formula & symmetry & case & theory & remark & surface energy [J/m²] \\
\hline
SrMoNiP2 & I-4m2, tetragonal & (100) slab, 3.9 Å thick layer & HISS & doubtful: it includes the strain energy of another functional's geometry & 1.1 \\
HgZn4Te5 & Imm2, orthorhombic & (100) slab, 8.7 Å thick layer & r2SCAN+rVV10 & - & 0.4 \\
Sc2Al3Ge2 & C2/m & (100) surface, 14.4 Å film & r2SCAN meta-GGA & - & 1.2 \\
AgCdAlTe3 & Cm, monoclinic & (010) slab, 11.1 Å thick layer & r2SCAN+D4 & - & 0.4 \\
ScZr4N4 & I4/m, tetragonal & (001) slab, 4.5 Å thick layer & HSE06 hybrid DFT & doubtful: it includes the strain energy of another functional's geometry & 1.5 \\
Hf2CuSi4 & Cmcm, orthorhombic & (001) slab, 9.1 Å thick layer & HSE06 hybrid DFT & doubtful: it includes the strain energy of another functional's geometry & 2.0 \\
FePt2Au & R-3m, rhombohedral & (11-20) slab, 8.3 Å thick layer & DFT (PBEsol) & - & 2.0 \\
Mn2Pt5Zn & Pbam, orthorhombic & (100) slab, 5.4 Å thick layer & MACE-MPA-0 (machine-learned potential) & - & 1.9 \\
In5PAs3Sb & Imm2, orthorhombic & (010) slab, 8.7 Å thick layer & DFT (PBEsol) & - & 0.5 \\
CdZnO2 & Pna21 & (100) surface, 14.7 Å film & r2SCAN+rVV10 & - & 1.1 \\
RhPtGe2 & Pmn21 & (010) surface, 16.6 Å film & DFT-LDA & doubtful: it includes the strain energy of another functional's geometry & 2.3 \\
NbPdGa & I4mm, tetragonal & (110) slab, 8.2 Å thick layer & PET-MAD-S 1.6 (machine-learned potential) & - & 1.9 \\